Simulation summary

Formula  Space group  Theory  Result
Cr₃CN  #63  r2SCAN  cell volume per atom 10 Å³/atom
AgTeSe₄  #13  r2SCAN+rVV10  EFG tensor eigenvalue V_zz for Ag -5.40 ×10²¹ V/m²; η of the EFG at Ag 0.47; EFG tensor eigenvalue V_zz for Te -72.0 ×10²¹ V/m²; η of the EFG at Te 0.08